Simulation summary

DFT-PBEsol predicts that MoV2W (space group Fm-3m) has a volume of 14.1 Å³/atom. DFT-PBEsol predicts that Ba2TiMnO6 (space group Fm-3m) (remark: not the ground state) has a Poisson's ratio (Hill average) of 0.235, a longitudinal speed of sound in a polycrystal of 7.164 km/s, a transverse speed of sound in a polycrystal of 4.219 km/s and an elastic Debye temperature of 607.5 K. DFT-PBE predicts that Cd2CsF6Rb (space group Fm-3m) (remark: doubtful) has a hole mass (harmonic mean over directions) of 1.015 m_e. GLLB-SC gives antifluorite diberyllium carbide (uniaxial strain ∥ [110]: +1.5%) a theoretical smallest direct gap of 5.247 eV. DFT-PBEsol gives BaCaHf2O6 (space group Pm) (remark: doubtful) a hole mass (harmonic mean over directions) of 1.681 m_e. DFT (LDA) gives CuTe (cupric telluride) (space group Fm-3m) (remark: doubtful: it includes the strain energy of another functional's geometry) an energy relative to the Pmmn structure of 62.41 meV/atom. GFN1-xTB (tight binding) gives C4HfSi3 (space group P3m1) (remark: doubtful: the cell is unstable against strain in DFT) a bulk modulus of 162 GPa. DFT (LDA) gives Ga3InSSe3 (space group P3m1) a hole mass (harmonic mean over directions) of 0.191 m_e. PBE+U gives EuO9Ti4 (space group Pmmn) a volume of 13.4 Å³/atom. DFT-PBE gives B6Ba2CuO12 (space group R-3) (remark: doubtful: it includes the strain energy of another functional's geometry) a formation energy of -2.44 eV/atom. WC gives GaSi2 (space group P-3m1) (on the lattice of GaAl2) a density of states within about 0.2 eV of the Fermi level of 0.423 states/eV per atom. DFT-PBE predicts that Ni2Pt2GeSi3 (space group Pm) (on the lattice of Ir2Pt2GeSi3) has a mean distance to the nearest neighbour of 2.394 Å and a mean distance from the Ni site to its 10 nearest neighbours of 2.632 Å.